Simulation summary

With DFT (LDA), we obtain for Cs<sub>3</sub>NbO<sub>4</sub> [I-42m, No. 121] (remark: doubtful: it includes the strain energy of another functional's geometry) a formation energy per atom of -2.40 eV/atom. Calculations on MgLa2NbO6 [R-3] with DFT-r2SCAN (remark: doubtful: a missing or small moment may come from starting with too little spin, or none) yield a formation energy per atom of -3.37 eV/atom. With mBEEF, we obtain for Pd<sub>3</sub>Mg<sub>7</sub> [Im-3m, No. 229] a formation energy per atom of -0.51 eV/atom. Calculations on LuAgPb [P6<sub>3</sub>mc, No. 186] with DFT-r2SCAN yield a formation energy per atom of -0.40 eV/atom.